First-principles data

Compound, Symmetry, Case, Theory, Result
Sc6N5(110) slab, "C2/m, #12", 13.6 Å film, DFT-r2SCAN, mean nearest-neighbour distance 2.132 Å; slab thickness between the outermost nuclei 12.76 Å; shortest interatomic distance d_min 2.030 Å
Mo4Sc3(101) slab, "I4/mmm, #139", 9.4 Å film, DFT-r2SCAN, mean nearest-neighbour distance 2.662 Å; slab thickness between the outermost nuclei 8.623 Å; shortest interatomic distance d_min 2.416 Å
ZnAg2SiO4(100) slab, "I-4, #82", 7.4 Å film, DFT-r2SCAN, mean nearest-neighbour distance 1.825 Å; slab thickness between the outermost nuclei 6.707 Å; shortest interatomic distance d_min 1.613 Å
RhSbSe4, "C2/m, #12", "sheet, 4 layers", HSE06+D3, mean nearest-neighbour distance 2.504 Å; distance between the outermost atomic planes 20.72 Å; mean layer spacing 5.913 Å
AgBaSeF(100) slab, "P4/nmm, #129", 8.6 Å film, DFT-HSE06, mean nearest-neighbour distance 2.590 Å; slab thickness between the outermost nuclei 6.673 Å; shortest interatomic distance d_min 2.518 Å
Ag3SiTe4(100) slab, "I-42m, #121", 15.4 Å film, DFT-r2SCAN, mean nearest-neighbour distance 2.613 Å; slab thickness between the outermost nuclei 15.92 Å; shortest interatomic distance d_min 2.502 Å
In4P3As(11-20) slab, "R3m, #160", 8.4 Å film, DFT-HSE06, mean nearest-neighbour distance 2.539 Å; slab thickness between the outermost nuclei 7.089 Å; shortest interatomic distance d_min 2.514 Å
MoSi2-type Al2Os(100) slab, -, 9.5 Å film, DFT-r2SCAN, mean nearest-neighbour distance 2.553 Å; slab thickness between the outermost nuclei 7.776 Å; shortest interatomic distance d_min 2.494 Å